Formula  Case  Functional  Remark  Result
clean (0001) surface of cobalt  surface Co atom (bonded to 9 Co, and to C of the adsorbate; 0.1 Å above the adsorbate-free surface's top heavy atom; one of 3 alike) beside reacted ZnMe2 (split into CH3Zn (on Co) and CH3 (on Co)), 1.19 nm⁻² coverage  PBEsol ΔSCF on r²SCAN+rVV10 geometries  its lab check passed, but had no case like this; other products may be lower; about the mean of a spin-split line  Co 2p3/2 binding energy shift relative to the substrate peak -0.14 eV
CoSi2(111) (bare, Si-Co-Si termination)  surface Co atom (bonded to 7 Si, and to Cl of the adsorbate; 0.5 Å below the adsorbate-free surface's top heavy atom; one of 2 alike) beside intact adsorbed SnCl4, 0.91 nm⁻² coverage  RPBE ΔSCF on r²SCAN+rVV10 geometries  its lab check passed, but had no case like this; partly dissociated, with a bond stretched by over 18%; at best metastable, as a reacted form is lower  Co 2p3/2 binding energy shift relative to the substrate peak -0.31 eV
clean (111) surface of aluminum  Co atom (in C12H10Co2O6; bonded to 5 C and Co, and to Al of the surface; one of 2 alike) of reacted dicobalt hexacarbonyl tert-butylacetylene (rearranged), 0.91 nm⁻² coverage  RPBE ΔSCF on r²SCAN+rVV10 geometries  not checked against measurements; other products may be lower; less sure for a transition metal in a compound  core-level Co 2p3/2 binding-energy shift (relative to Co bonded to 5 C and Co in gaseous CCTBA, after adding the adsorbate-free surface's work function) -2.66 eV
beta-Si3N4 (0001) (clean surface)  Co atom (bonded to 4 C and Co, and to N and Si of the surface) of intact adsorbed dicobalt hexacarbonyl tert-butylacetylene, 0.67 nm⁻² coverage  r²SCAN ΔSCF on r²SCAN+rVV10 geometries  not checked against measurements; the surface is metastable, as it has a lower form; partly dissociated, with a bond stretched by over 18%; at best metastable, as a reacted form is lower; a bond of the surface opens; less sure for a transition metal in a compound  core-level Co 2p3/2 binding-energy shift (relative to Co bonded to 5 C and Co in gaseous CCTBA) -1.44 eV; initial-state part of the Co 2p3/2 shift (relative to Co bonded to 5 C and Co in gaseous CCTBA) -0.28 eV; final-state (screening) part of the Co 2p3/2 shift (relative to Co bonded to 5 C and Co in gaseous CCTBA) -1.16 eV